| Formula | Space group | Method | Density [g/cm³] | Energy above competing phases [meV/atom] | Cohesive energy [eV/atom] | States at Fermi level [per eV per atom] |
|---|---|---|---|---|---|---|
| Mo₅P₃ | Pmm2, No. 25 | r2SCAN+rVV10 | 8.12 | 15 | 5.61 | 0.43 |
| Cu₂NbO₃ | P1, No. 1 | r2SCAN | 5.62 | 38 | 5.57 | 0.05 |